Computed values

With PBE, we obtain for tetragonal Cl5Cs9I4 in I4/mmm an E_f of -1.75 eV per atom.
Calculations on monoclinic BiO6ScSr2 in P2_1/c with r2SCAN yield an E_f of -2.68 eV per atom.
With r2SCAN, we obtain for tetragonal Hf2OsTc in P4/mmm an E_f of -0.67 eV per atom.
With r2SCAN, we obtain for Th2TaVN6 in P21/c an E_f of -1.55 eV per atom.
With r²SCAN+U, we obtain for monoclinic B4Mn4O16Pb3Sr in Pm an E_f of -2.28 eV per atom.
Calculations on orthorhombic Ag2GeO4Sr in I222 with HSE06 yield an E_f of -1.42 eV per atom.
Calculations on tetragonal Au2K4O in I4/mmm with HSE06 yield an E_f of -0.56 eV per atom.
With r2SCAN, we obtain for triclinic Mo6S8Yb in P-1 an E_f of -1.01 eV per atom.